Calculated properties

Crystal	Symmetry	System	Functional	Remark	Result
In$_{2}$CuCa	Cmcm, no. 63	-	PBEsol	-	D(E) averaged from about 0.2 eV below to about 0.2 eV above E$_{F}$ 0.305 states/eV per atom
Ti3NbC2	R-3m	-	N12	-	average volume per atom 12.9 Å³ per atom
TlAgSSe	I2$_{1}$2$_{1}$2$_{1}$, no. 24	-	PET-OMat-S (machine-learned potential)	-	average volume per atom 28.3 Å³ per atom
In3Al4P3As4	R3m	-	r²SCAN	-	lowest ω$_{opt}$(Γ) (< 0 if imaginary) 33.89 cm⁻¹; mean κ$_{lat}$ (T = 300 K) 20.76 W/(m K); lattice thermal conductivity perpendicular to the c axis at 300 K 25.30 W/(m K); lattice thermal conductivity in the c direction at 300 K 11.68 W/(m K); isotopically pure lattice thermal conductivity κ$_{pure}$ at 300 K, averaged over x, y and z 20.80 W/(m K)
LuRu3B2	P6/mmm	-	PBEsol	-	D(E) averaged from about 0.2 eV below to about 0.2 eV above E$_{F}$ 0.599 states/eV per atom; directionally averaged bare plasma frequency 4.492 eV; ab-plane unscreened plasma frequency 3.834 eV; c-axis Drude plasma frequency 5.580 eV; mean ρ$_{0}$ × λ over crystal directions 11.43 10⁻¹⁶ Ω m²; bulk resistivity × MFP, basal plane 13.68 10⁻¹⁶ Ω m²
ThNa$_{2}$As$_{2}$	P$\bar{3}$m1, no. 164	-1.2% biaxial strain in the (11-20) plane	r²SCAN+SOC	-	average volume per atom 25.9 Å³ per atom
InCd$_{2}$Ba$_{2}$	Immm, no. 71	-	HSE06	-	calculated energy band gap 0.00 eV
ZrSi$_{3}$CGe$_{3}$	Pmm2, no. 25	-	PBEsol	-	ΔE$_{f}$ 0.08 eV per atom
Ti3MoAl2	P4/mmm	-	PBEsol	-	bulk resistivity × MFP, basal plane 17.69 10⁻¹⁶ Ω m²; Poisson's ratio (Voigt–Reuss–Hill average) 0.319; longitudinal wave speed c$_{L}$ in a polycrystal 6.346 km s⁻¹; transverse sound velocity v$_{t}$ of the polycrystalline aggregate 3.269 km s⁻¹; elastic-constant Debye temperature T$_{D}$ 434.8 K
Al$_{5}$Mo$_{3}$	Cmmm, no. 65	-	PBEsol	-	lowest ω$_{opt}$(Γ) (< 0 if imaginary) 114.3 cm⁻¹; electron-phonon coupling constant λ 0.566; electron mean free path at 300 K 3.144 nm
Sc4Se3STe2	C2	+1% biaxial strain in the (010) plane	HSE03+SOC	-	average volume per atom 26.9 Å³ per atom
Pd$_{2}$WTi$_{3}$	Cmmm, no. 65	at 4.5 GPa	EAM (force field)	doubtful: it relaxed to a cell whose proportions differ from the given one's by over 8%	lowest ω$_{opt}$(Γ) (< 0 if imaginary) 37.60 cm⁻¹